- cubic Y2O3 (space group Ia-3), Ge on Y's site next to Hf on Y's site, charge -1, spin 1/2, on the Y site with 6 O at a mean 2.28 Å and the Y site with 6 O at a mean 2.28 Å, about C1 symmetry, nucleus: Y with 6 O at 2.27 to 2.33 Å, 3.3 Å from the atom with the most spin: HSE06 (remark: the isotropic part lacks core polarization) isotropic part of the ⁸⁹Y hyperfine tensor -0.83 MHz, axial component b of the ⁸⁹Y hyperfine tensor (where A∥ = a + 2b) -0.80 MHz